half-Heusler LaPtBi
functional: PBE
calculated density: 10.64 g/cm3
energy above the convex hull of competing phases: -75 meV/atom
E_coh: 5.14 eV per atom
electronic DOS g(E_F): 0.01 per eV per atom

LaAsSe(0 0 1) (space group P4/nmm)
functional: r²SCAN+rVV10
work function φ: 5.77 eV